DFT results

We ran DFT-PBEsol on OsHfSi [Ima2, #46] (at the r2SCAN equilibrium geometry, lattice constants ordered c < a < b) and found that its ballistic conductance per area (across the (001) plane) is 0.157 ×10¹⁵ S/m², its ballistic conductance per area (across the (100) plane) is 0.337 ×10¹⁵ S/m², its ballistic conductance per area (across the (010) plane) is 0.125 ×10¹⁵ S/m², its ballistic conductance per area (across the (110) plane) is 0.308 ×10¹⁵ S/m², its ballistic conductance per area (across the (101) plane) is 0.266 ×10¹⁵ S/m² and its ballistic conductance per area (across the (011) plane) is 0.158 ×10¹⁵ S/m². When cerium-doped HfO2, antipolar orthorhombic phase (Pbca), dopant concentration 6.25% of cation sites (unstressed, disorder represented by a single Hf30Ce2O64 quasirandom cell) is calculated with r2SCAN+rVV10, the effective coordination number of Ce is 6.8, the mean bond length of Ce is 2.260 Å, the effective coordination number of Hf is 6.9, the mean bond length of Hf is 2.137 Å, the effective coordination number of O is 3.4 and the mean bond length of O is 2.140 Å. When an excess fluorine atom in a-W2N (in one cell, at the highest saddle of the easiest endless path, with nearby atoms W 2.06, W 2.08, W 2.26, W 2.51 Å away, without zero-point energy) is calculated with DFT-r2SCAN (remark: not checked against measurements; a cell of the glass isn't fully settled; for H in metallic glasses such barriers are mostly above the measured ones; a learned potential made the glass), the activation energy of permeation (per atom, from F2 gas) is -0.28 eV. When the band of the rock of CH3 bonded to Si (the highest in wavenumber of 3 such; 3 modes per cell) at the reacting site after the step O-H* + SiMe3(NMe2) → O-SiMe3* + HNMe2 on HfO2(001) (monoclinic, hydroxylated, 7.6 bridging OH/nm²) (supercell cross-section 1.1 nm²) is calculated with DFT-PBEsol (remark: not checked against measurements; the product may have lower forms), the infrared intensity (per cell, field normal to the surface) is 14 km/mol. We ran r2SCAN + SOC + Boltzmann transport with a constant mean free path on SrGa2 [P6/mmm] (r2SCAN structure) (remark: the same calculation in r2SCAN missed its lab check; the mean Hall coefficient's sign depends on the scattering that is assumed; so anisotropic that a polycrystal's value can lie far from the mean) and found that its ordinary weak-field Hall coefficient at 295 K (negative if electron-like) (field along a) is -5.16 ×10⁻¹⁰ m³/C, its ordinary weak-field Hall coefficient at 295 K (negative if electron-like) (field along c) is 10.5 ×10⁻¹⁰ m³/C and its ordinary weak-field Hall coefficient at 295 K (negative if electron-like) (averaged over directions) is 0.073 ×10⁻¹⁰ m³/C. When Sn3GaHf5 [P63/mcm, #193] (cell and coordinates from the r²SCAN meta-GGA) is calculated with DFT-r2SCAN, the mean Fermi velocity is 4.06 ×10⁵ m/s. When a wurtzite-phase Ga0.67Sc0.33N (0001) layer between two grounded N-terminated TiN (111) contacts (monodomain film with 8 cation planes and abrupt contacts, minority cation ordered in zigzag chains, mismatch taken up by straining the rocksalt TiN, contact at the head end of P) is calculated with r2SCAN+rVV10 (remark: not checked against measurements), the areal density of contacts from the film's Ga to the electrode's N is 3.5 per nm², the shortest length of contacts from the film's Ga to the electrode's N is 2.01 Å, the mean length of contacts from the film's Ga to the electrode's N is 2.01 Å, the areal density of contacts from the film's Sc to the electrode's N is 10.6 per nm², the shortest length of contacts from the film's Sc to the electrode's N is 2.35 Å and the mean length of contacts from the film's Sc to the electrode's N is 2.36 Å. When an In atom (bonded to 4 O; to 5 O without the defect; 2.75 Å from the defect) at an O vacancy (charge +2; the missing O was bonded to 2 In, 1 Ga and 1 Zn; nearest metals Zn at 2.5 Å, In at 2.5 Å, Ga at 2.7 Å, In at 2.8 Å and Zn at 3.1 Å) in amorphous InGaZnO4 is calculated with DFT-r2SCAN (remark: such values missed their lab check, which had only other elements; a learned potential made the glass), the quadrupole coupling C_Q of ¹¹⁵In is -133 MHz and the field-gradient asymmetry η is 0.63. We ran rev-vdW-DF2 on *Hf(NH2) → *Hf(NH) + *H on the Hf/N-terminated HfN(100) facet (remark: this method missed its lab check; the program warned about an electronic state; the barrier may be too low, as DFT didn't follow the whole path) and found that its activation barrier from the adsorbed reactant is 0.79 eV. When the gas-phase dissociative electron attachment e⁻ + Mg(OH)(OiPr) → Mg(OiPr)⁻ + OH is calculated with ωB97M-V//ωB97X-D3(BJ) (remark: not checked against measurements), the thermochemical threshold energy at 0 K is 3.37 eV. We ran r2SCAN on r2SCAN+rVV10 geometries on the adsorbed product of the step Si-H* + SiMe3(NMe2) → Si-SiMe3* + HNMe2 on Si(111) with a full monolayer of H, one bound to each top Si atom (coverage 0.87 × 10¹⁴ cm⁻²) (remark: the product may have lower forms) and found that its shift of the vacuum level by the adsorbate (relative to the adsorbate-free surface) is -0.34 eV. We ran DFT-r2SCAN on the γ-line for a rigid shift of 1/3[1-100] on the (0001) plane of Os [P63/mmc, #194] (ε⊥ = −3% (tension positive), energies as enthalpies at the resulting constant normal stress) (remark: not checked against measurements) and found that its unstable stacking fault energy (relaxed only along the normal) is 1702 mJ/m², its fraction of the slip at the energy's maximum (relaxed only along the normal) is 0.56, its greatest restoring stress (relaxed only along the normal) is 31.21 GPa and its fault energy after the whole slip (relaxed only along the normal) is 1046 mJ/m².